First-principles data

Formula & Case & Method & Remark & ⁶⁷Zn quadrupolar coupling constant C_Q [MHz] \\
\hline
low-density a-InGaZnO$_4$ (ρ = 4.75 g/cm³) & Zn atom (bonded to 4 O; 2.40 Å from the defect) at interstitial H (charge -1; as a hydroxyl; nearest metals Zn at 2.4 Å, Zn at 2.4 Å, Zn at 2.5 Å, Zn at 2.5 Å and Ga at 2.6 Å) & LAK on r2SCAN geometries & such values missed their lab check; a learned potential made the glass; it may ionize in a larger cell; metals trap two of the electrons, and in HSE06 such forms are almost never as stable as charge +1 & 39.1 \\